DFT results

* gaseous Co(acac)(CO), name: (acetylacetonato)(carbonyl)cobalt: ωB97M-V//ωB97X-D3(BJ) change in cation energy upon geometry optimization from the neutral structure -0.66 eV